When SrZnSi in P-6m2 (on the lattice of LaZnSi) is calculated with PBEsol+SOC, the density of states within about 0.2 eV of the Fermi level is 0.409 states/eV per atom.

When CsTaCl6 in F-43m is calculated with r2SCAN (remark: doubtful), the electron effective mass is 2.09 m_e.

When rhombohedral Ag1 Cu1 Nb4 W2 in R$\bar{3}$m, no. 166 is calculated with r2SCAN, the volume is 16.8 Å³/atom.

When monoclinic Br8 C10 N2 in P2$_{1}$/c, no. 14 (at 1 GPa) is calculated with MACE-MPA-0+D3(BJ) (machine-learned potential), the volume is 20.7 Å³/atom.

When AsVO4 in I41/a is calculated with r2SCAN, the volume is 10.7 Å³/atom.

We ran LDA on hexagonal Au1 Cu1 In2 in P$\bar{6}$m2, no. 187 (remark: doubtful: it includes the strain energy of another functional's geometry) and found that its formation energy is 0.04 eV/atom.

We ran SevenNet-l3i5 (machine-learned potential) on trigonal Ni1 Rh5 in P$\bar{3}$m1, no. 164 and found that its shear modulus (Hill average) is 92.85 GPa, its Young's modulus (Hill average) is 248.2 GPa, its elastic constant C11 is 401.6 GPa, its elastic constant C12 is 185.4 GPa, its elastic constant C13 is 168.8 GPa and its elastic constant C33 is 431.7 GPa.

When cubic K1 Nb1 S3 in Pm$\bar{3}$m, no. 221 is calculated with PBEsol, the density of states within about 0.2 eV of the Fermi level is 0.417 states/eV per atom.